First-principles data

Within HSE06 on r2SCAN geometries, an O atom (bonded to 1 In and 2 Ga; to 1 In, 2 Ga and 1 Zn without the defect; 2.57 Å from the defect) at an O vacancy holding one H (charge -1; as H on metal; the missing O was bonded to 2 Ga and 2 Zn; nearest metals Zn at 1.3 Å, Zn at 1.6 Å, Ga at 2.3 Å, In at 2.8 Å and Ga at 3.2 Å) in InGaZnO₄ quenched into the amorphous state at 3 K ps⁻¹ (remark: such values missed their lab check; a learned potential made the glass; it may ionize in a larger cell; metals trap two of the electrons, and in HSE06 such forms are almost never as stable as charge +1; the sign means little, as η is near 1) is found to have a NQCC C_Q for ¹⁷O of -4.11 MHz. Within LAK on r2SCAN geometries, an O atom (bonded to 2 Ga and 1 Zn at 1.88 to 1.92 Å) in amorphous oxide with a metal composition of In:Ga:Zn = 4:1:1 (defect-free, quenched sample 3) (remark: such values missed their lab check; a learned potential made the glass) is found to have a NQCC C_Q for ¹⁷O of 3.24 MHz. Within LAK on r2SCAN geometries, an O atom (bonded to 1 In, 1 Ga and 2 Zn at 1.83 to 2.56 Å) in amorphous oxide with a metal composition of In:Ga:Zn = 2:1:1 (defect-free, quenched sample 4) (remark: such values missed their lab check; a learned potential made the glass; the sign means little, as η is near 1) is found to have a NQCC C_Q for ¹⁷O of -2.95 MHz.